Crystal; Space group; Case; Functional; Remark; Result
orthorhombic N2 Nb1 V1; Pmm2, no. 25; (001) in-plane biaxial strain of +1.6%; r2SCAN; -; lowest optical phonon at the zone centre (negative if imaginary) 258.9 cm⁻¹
WN2; Fd-3m; +4.5% uniaxial strain along [001]; PBEsol; doubtful; hole mass (harmonic mean over directions) 0.197 m_e